DFT results

Crystal  Symmetry  Method  Result
(100) triclinic La5O12Sc3 surface  No. 2  DFT-r2SCAN  surface energy per unit area 1.06 J/m^2
monoclinic KS5Sc3  No. 12  r2SCAN+rVV10  volume per atom 22.5 Å³ per atom